Computed values

single H atom inserted into amorphous Ta4N, ensemble average over cells, tunneling effects ignored by RPBE + harmonic transition-state theory on rescaled r²SCAN geometries and vibrations (remark: not checked against measurements; for H in metallic glasses such barriers are mostly above the measured ones; a learned potential made the glass; may be off by several orders of magnitude) -> base-10 logarithm of the diffusivity in m²/s at 25 °C -17.5, base-10 logarithm of the diffusivity in m²/s at 100 °C -15.3, base-10 logarithm of the diffusivity in m²/s at 400 °C -11.4
Nb2N [P-31m], C migration by the interstitial mechanism, at rest C takes a site of N and pushes that atom out, in the fastest direction, within the (001) plane by RPBE + harmonic transition-state theory on rescaled r²SCAN geometries and vibrations (remark: not checked against measurements; the lowest interstitial has a host atom off its site, which may take a high barrier to reach; in the undisturbed crystal it would dissolve less, bind to vacancies more strongly and perhaps move faster; reaching this path from the most stable site may cost more) -> log10 diffusivity (m²/s, T = 100 °C) -46.9, log10 diffusivity (m²/s, T = 400 °C) -29.1, log10 diffusivity (m²/s, T = 800 °C) -20.8, activation energy for diffusion from the Arrhenius slope at 400 °C 2.97 eV, common logarithm of the diffusion frequency factor D₀ in m²/s at 400 °C -6.8
Ni2Al3 [P-3m1, no. 164], interstitial I (I_i) diffusion, in its stable configuration I displaces Al and occupies its site, along [001], where diffusion is fastest by r²SCAN + harmonic transition-state theory (remark: not checked against measurements; the lowest interstitial has a host atom off its site, which may take a high barrier to reach; in the undisturbed crystal it would dissolve less, bind to vacancies much more strongly and perhaps move faster; one saddle of the network is mostly a move of host atoms, with an assumed prefactor; most of the impurity would be trapped at vacancies, so a measured diffusivity would be lower; reaching this path from the most stable site may cost more) -> log10 diffusivity (m²/s, T = 100 °C) -27.4, log10 diffusivity (m²/s, T = 400 °C) -18.4, log10 diffusivity (m²/s, T = 800 °C) -14.3, activation energy for diffusion from the Arrhenius slope at 400 °C 1.48 eV, common logarithm of the diffusion frequency factor D₀ in m²/s at 400 °C -7.3
NbB2 (niobium diboride) [P6/mmm, no. 191], interstitial H (H_i) diffusion, over-barrier hopping only, D_min direction [001] by r²SCAN+rVV10 + harmonic transition-state theory on rescaled r²SCAN geometries and vibrations (remark: not checked against measurements; the real crystal is probably full of vacancies, unlike this ideal one; most of the impurity would be trapped at vacancies, so a measured diffusivity would be lower) -> log10 diffusivity (m²/s, T = 100 °C) -22.2, log10 diffusivity (m²/s, T = 400 °C) -14.9, log10 diffusivity (m²/s, T = 800 °C) -11.5, activation energy for diffusion from the Arrhenius slope at 400 °C 1.22 eV, common logarithm of the diffusion frequency factor D₀ in m²/s at 400 °C -5.8
NbAl3 (niobium trialuminide) [I4/mmm, no. 139], interstitial P (P_i) diffusion, direction of minimum diffusion coefficient: [001] by r²SCAN+rVV10 + harmonic transition-state theory on rescaled r²SCAN geometries and vibrations (remark: not checked against measurements; most of the impurity would be trapped at vacancies, so a measured diffusivity would be lower) -> log10 diffusivity (m²/s, T = 100 °C) -17.1, log10 diffusivity (m²/s, T = 400 °C) -12.1, log10 diffusivity (m²/s, T = 800 °C) -9.8, activation energy for diffusion from the Arrhenius slope at 400 °C 0.82 eV, common logarithm of the diffusion frequency factor D₀ in m²/s at 400 °C -5.9
RhAl (rhodium aluminide) [Pm-3m, no. 221], interstitial Br (Br_i) diffusion by r²SCAN+rVV10 + harmonic transition-state theory on rescaled r²SCAN geometries and vibrations (remark: not checked against measurements; the small cell strains the interstitial, raising its energy; the small cell strains the saddle, raising its energy; most of the impurity would be trapped at vacancies, so a measured diffusivity would be lower) -> log10 diffusivity (m²/s, T = 100 °C) -16.7, log10 diffusivity (m²/s, T = 400 °C) -12.5, log10 diffusivity (m²/s, T = 800 °C) -10.5, activation energy for diffusion from the Arrhenius slope at 400 °C 0.71 eV, common logarithm of the diffusion frequency factor D₀ in m²/s at 400 °C -7.2
TiTaN2 [I41/amd, no. 141], interstitial O (O_i) diffusion, kick-out path with O replacing lattice N, slowest axis, lying in the (001) plane by r²SCAN+rVV10 + harmonic transition-state theory on rescaled r²SCAN geometries and vibrations (remark: not checked against measurements; the real crystal is probably full of vacancies, unlike this ideal one; one saddle of the network is mostly a move of host atoms, with an assumed prefactor; most of the impurity would be trapped at vacancies, so a measured diffusivity would be lower) -> log10 diffusivity (m²/s, T = 100 °C) -21.7, log10 diffusivity (m²/s, T = 400 °C) -15.2, log10 diffusivity (m²/s, T = 800 °C) -12.2, activation energy for diffusion from the Arrhenius slope at 400 °C 1.08 eV, common logarithm of the diffusion frequency factor D₀ in m²/s at 400 °C -7.1
TiSi (titanium monosilicide) [Pnma, no. 62], interstitial He (He_i) diffusion, direction of minimum diffusion coefficient: [001] by PBEsol + harmonic transition-state theory on rescaled r²SCAN geometries and vibrations (remark: not checked against measurements) -> log10 diffusivity (m²/s, T = 100 °C) -20.3, log10 diffusivity (m²/s, T = 400 °C) -14.1, log10 diffusivity (m²/s, T = 800 °C) -11.3, activation energy for diffusion from the Arrhenius slope at 400 °C 1.01 eV, common logarithm of the diffusion frequency factor D₀ in m²/s at 400 °C -6.6